- amorphous HfO$_2$ surface at a coverage of 6.7 OH per nm², surface O atom (bonded to H and Hf, and to C of the adsorbate; donating an H bond to O; 0.3 Å below the adsorbate-free surface's top heavy atom) beside intact adsorbed acetone, adsorbate coverage of 0.84 per nm²: HSE06 ΔSCF on r2SCAN+rVV10 geometries (remark: its lab check passed, but had no case like this; one small patch, and a learned potential made the glass; a bond of the surface opens) core-level O 1s binding energy (from the vacuum level of the adsorbate-free surface, calibrated to one measured line) 537.50 eV, core-level O 1s binding-energy shift (relative to the substrate's own line) 3.15 eV
- bare (100) face of TiN, O atom (in C5H2F5O2; bonded to H and C, and to Ti of the surface; donating an H bond to O) of reacted hexafluoroacetylacetone (enol) (split into C5H2F5O2 (on Ti) and F (on Ti)), adsorbate coverage of 0.86 per nm²: PBEsol ΔSCF on r2SCAN+rVV10 geometries (remark: its lab check passed, but had no case like this; other products may be lower) core-level O 1s binding energy (from the Fermi level, calibrated to one measured line) 533.97 eV